Simulation summary

Calculations on W3Mo5N8 (space group P3m1) (at 2 GPa) with DFT (PBEsol) yield a density of states within about 0.4 eV of the Fermi level of 0.371 states/eV per atom.
With TPSS, we obtain for PbZn₂ (space group P6₃/mmc) (remark: doubtful) a density of states within about 0.4 eV of the Fermi level of 0.309 states/eV per atom.
With DFT (PBE), we obtain for Mo₄Se₃Te₅ (space group Pm) (+1% (001) biaxial strain) a density of states within about 0.4 eV of the Fermi level of 0.352 states/eV per atom.
With DFT (PBEsol), we obtain for NbZrSi₂O₈ (space group I4̄m2) (-3% (110) biaxial strain) (remark: doubtful) a density of states within about 0.4 eV of the Fermi level of 0.222 states/eV per atom and an energy relative to the unstrained cell of 19.46 meV/atom.
Calculations on SnZnO₂ (space group P4mm) (external pressure of 1.5 GPa) with DFT-LDA yield a density of states within about 0.4 eV of the Fermi level of 0.135 states/eV per atom.
Calculations on LiInIr₄O₈ (space group F4̄3m) with DFT (PBE) yield a density of states within about 0.4 eV of the Fermi level of 0.317 states/eV per atom.
With DFT-LDA, we obtain for Sn₂Si₄C₃Ge₃ (space group P3m1) a density of states within about 0.4 eV of the Fermi level of 0.268 states/eV per atom.
With DFT (PBE), we obtain for HfZr2N3 (space group P2/m) a density of states within about 0.4 eV of the Fermi level of 0.322 states/eV per atom.
Calculations on Mg₅Hg (space group P2/m) (in the Mg₅Zn lattice) with LDA (VWN) yield a density of states within about 0.4 eV of the Fermi level of 0.336 states/eV per atom.
With DFT (PBEsol), we obtain for GeSSe (space group C2) (remark: doubtful) a density of states within about 0.4 eV of the Fermi level of 0.274 states/eV per atom.
With optB88-vdW, we obtain for Mo₃ReS₈ (space group P6̄m2) (external pressure of 2 GPa) a density of states within about 0.4 eV of the Fermi level of 0.250 states/eV per atom.
Calculations on WSe₃ (tungsten triselenide) (space group P6/mmm) with PBE+SOC yield a density of states within about 0.4 eV of the Fermi level of 0.727 states/eV per atom.